Computed values

monoclinic ScGa2AlN4 (Cm) / DFT (PBE) / mean electronic relative permittivity: 8.261 / long-wavelength refractive index (mean over directions): 2.874
Ti2GaC MAX phase (P63/mmc), B substituting for C, 25% B / DFT (PBEsol) / lattice constant a: 3.063 Å / lattice constant c: 13.37 Å / mean distance from the doped site to its 6 nearest neighbours: 2.154 Å / change in volume per atom: 1.765 %
(010) monoclinic In4GaAs2Sb3 surface (Cm), 6.7 Å thick layer / DFT (PBEsol) / surface energy: 0.48 J/m2
C (R-3m), B substituting for C (site 2 of 2), 1 in 64 / rVV10 (remark: doubtful) / substitution energy: 0.90 eV
trigonal HfZr4Ta3S16 (P3m1) / PBE+D3(BJ) / density of states within about 0.4 eV of the Fermi level: 0.270 states/eV per atom / energy of mixing from HfZrS4 and ZrTaS4 in the P-3m1 structure: 5.855 meV/atom
(10-10) hexagonal ThRhGa surface (P-62m), 18.4 Å thick layer / DFT (PBEsol) / work function: 3.04 eV
MgZnSnSiO6 (R3) / DFT (PBE) / mean electronic relative permittivity: 3.937 / long-wavelength refractive index (mean over directions): 1.984 / birefringence (extraordinary less ordinary index): -0.094
CuO (P42/mmc) / DFT (PBE) / density of states within about 0.2 eV of the Fermi level: 0.565 states/eV per atom / mean Fermi velocity: 2.908 10⁵ m/s
triclinic MoReS2Se2 (P1), neutral selenium-site vacancy (V(Se)) (site 4 of 4), 24-site supercell / r2SCAN meta-GGA (remark: doubtful: the cells may differ in a second way, such as a distortion that only some of them made, so their differences needn't come from the stated change) / density of states within about 0.4 eV of the Fermi level: 0.298 states/eV per atom
PdCoO2 delafossite / DFT-LDA (remark: doubtful) / density of states within about 0.2 eV of the Fermi level: 0.148 states/eV per atom
(11-20) rhombohedral SrHfSbBi surface (R3m), 4.3 Å thick layer / optB88-vdW / theoretical band gap: 0.82 eV
rhombohedral MgCdIn3AlO8 (R3m) / DFT (PBE) / theoretical band gap: 1.71 eV
monoclinic NaSi (C2/c), antimony substituting for silicon (Sb(Si)) (site 1 of 2), on 1 of 16 sublattice sites / PET-OMat-S+D3(BJ) (machine-learned potential) / substitution energy: 0.19 eV
rhombohedral Zr3Si3N8 (R3), neutral nitrogen-site vacancy (V(N)) (next to 1 Si), pure-element reservoirs, 28-atom supercell / DFT (PBEsol) / formation energy: 3.28 eV
sphalerite-type CdSe, iodine substituting for selenium (I(Se)), on 1 of 16 sublattice sites / MACE-MPA-0 (machine-learned potential) / substitution energy: 0.52 eV
monoclinic NiAgAl2 (C2/m) / PET-OMat-S (machine-learned potential) / shear modulus (Hill average): 34.81 GPa / Young's modulus (Hill average): 94.17 GPa / Poisson's ratio (Hill average): 0.353 / longitudinal speed of sound in a polycrystal: 4.944 km/s / transverse speed of sound in a polycrystal: 2.357 km/s / elastic Debye temperature: 322.9 K
tetragonal Ba2CaMoO6 (I4/m), fluorine substituting for oxygen (F(O)) (6-fold site), 16.7% F-doped / TPSS / net spin moment of the cell: 1 μB / largest spin moment on one atom: 0.751 μB
rhombohedral InGaC3N6 (R3c) / rev-vdW-DF2 / hole mass (harmonic mean over directions): 1.948 m_e
monoclinic HfZrS3Se (Cm), two-dimensional crystal, 1-layer-thick film / PET-OMat-S+D3(BJ) (machine-learned potential) / formation energy: -1.50 eV/atom
(110) tetragonal BeO surface (P42/mnm), 8.2 Å thick layer / HSEsol (remark: doubtful: the cell's symmetry or starting geometry may have kept it from a lower structure) / electron affinity: 2.90 eV [experimental value: BeO (P63mc): electron affinity 1.5 eV]
MgSiN2 (P3m1), (11-20) surface, 9.3 Å film / LAK / ionization potential: 4.95 eV
CaSeO4 (I41/a), (001) surface, 5.8 Å film / DFT (PBE) / electron affinity: 4.42 eV
rhombohedral BiInAsSb (R3m), neutral arsenic-on-indium antisite defect (As(In)), pure-element reservoirs, 28-atom supercell / r2SCAN meta-GGA (remark: doubtful) / formation energy: -0.36 eV
FeNiCl4 (C2/m), sheet, 1 layer / rev-vdW-DF2 / largest spin moment on one atom: 3.544 μB
rhombohedral ordered CdS0.5Se0.5 (R-3m), arsenic substituting for sulfur (As(S)), on 1 of 7 sublattice sites / PBE+D3 / substitution energy: 1.83 eV
(100) orthorhombic TiVO4 surface (Cmmm), 6.5 Å thick layer / AM05 (remark: doubtful: it includes the strain energy of another functional's geometry) / surface energy: 0.37 J/m2
(11-20) rhombohedral Ga2Al3As4Sb surface (R3m), 4.1 Å thick layer / DFT (PBEsol) / mean distance to the nearest neighbour: 2.426 Å / distance between the film's outermost nuclei: 3.045 Å / shortest distance between two atoms: 2.393 Å
SnGeSi2O8 (Pmmm) / PW91 / theoretical widest gap near the Fermi level: 1.564 eV / theoretical gap between filled and empty levels: 1.564 eV
(110) rock-salt ScSb surface (Fm-3m), 10.2 Å thick layer / DFT (PBEsol) / theoretical band gap: 0.00 eV
hexagonal LiHg3 (P63/mmc), neutral interstitial boron atom (B(i)), +1.2% biaxial strain in the (0001) plane, 24-atom supercell / DFT (PBE) / density of states within about 0.4 eV of the Fermi level: 0.298 states/eV per atom
GeSb2Se2Te2, Bi substituting for Te (3-fold site) in a sheet, 1 in 8 / DFT (PBE) (remark: doubtful: the moment doesn't fit the electron count, so bands are partly filled on this k-mesh) / net spin moment of the cell: 0.788 μB / largest spin moment on one atom: 0.061 μB
monoclinic Ni2P2S3Te3 (Cm), two-dimensional crystal, 1-layer-thick film / DFT-LDA (remark: doubtful: it relaxed to a cell whose proportions differ from the given one's by over 8%) / cleavage energy: 0.23 J/m2